Crystal, System, Theory, Remark, "log10 of the reverse rate constant in s⁻¹ at 300 °C, per site at unit coverages"
the reaction Ir(C2H4)2(acac)* → Ir(C2H4)2* + acac* on Ir(100), acac: acetylacetonate, harmonic transition-state theory on optB88-vdW//rev-vdW-DF2, the same calculation in rev-vdW-DF2 missed its lab check on barriers; a bond is so stretched that an adsorbate may be little more than its pieces; it probably has a faster way to split; DFT didn't follow the whole path, 0.9
reaction Ru(Me-amd)(CO)* → Ru(CO)* + Me-amd* on Ru(10-15) precovered with 11.8 O per nm², "1.35 nm² cell, Me-amd: N,N'-dimethylacetamidinate", harmonic transition-state theory on RPBE//rev-vdW-DF2, "the layer rearranges into a higher form than its reference, and a lower one may exist; the saddle has no imaginary mode on a rigid slab; the search may have missed a lower arrangement of the layer; DFT didn't follow the whole path", -9.6
the reaction MoCp2Cl2* + O* → Mo(cyclo[CCHCHCHCH])CpCl2* + OH* on Mo(110), -, harmonic transition-state theory on r²SCAN+rVV10//rev-vdW-DF2, "the same calculation in rev-vdW-DF2 missed its lab check on barriers; an adsorbate's ring lies on the surface, and has nearly left its metal; the path may rise further; the barrier may be far too high, as the path may not begin at the reactant's lowest pose; only an estimate, as no saddle converged; further bonds break past the saddle", -18.7